Compound & Symmetry & Method & Result \\
\hline
BaZnS2 & Pnma & G₀W₀@r2SCAN (with r2SCAN's spin-orbit coupling added) & calculated spin-orbit-corrected G0W0 minimum direct gap 3.43 eV; calculated ΔE$_{g}$ (direct minus fundamental, SOC-corrected G0W0) 0.00 eV \\
(0 0 1)-oriented Sc$_{4}$Te$_{4}$Se surface & I4/m & r2SCAN & vacuum work function 3.7 eV \\
La$_{4}$Ag$_{3}$Ga & Amm2 & r2SCAN & ρ 6.92 g/cm³; E$_{compound}$ − E$_{competing}$ phases 29 meV per atom; energy of cohesion 3.74 eV atom⁻¹; density of states at the Fermi level 0.71 per eV per atom \\
Y$_{7}$V$_{8}$MoO$_{32}$ & C2 & r2SCANh & calculated band gap 1.5 eV \\